DFT results

Compound	Case	Method	Minimum WBI of the Ba–O bonds to the ligand's carboxyl donor atoms	max WBI(Ba–O_carboxyl)	Minimum Ba–water Wiberg bond order	WBI_max(Ba–OH₂)
aqueous-phase [Ba(C<sub>3</sub>H<sub>2</sub>O<sub>4</sub>)(H<sub>2</sub>O)<sub>6</sub>]	distorted dodecahedral, singlet, ligand bound by 2 carboxyl O; ligand, in any protonation state: malonate	ωB97M-V/SMD//B3LYP-D4 with no outer waters	0.03	0.06	0.03	0.04